Simulation summary

Task: estimate the DFT-PBE result for YLu3O6 in R3 (remark: doubtful: it includes the strain energy of another functional's geometry).
Answer: E_mix (ref. Y2O3 and Lu2O3, both R-3c) -0.219 meV per atom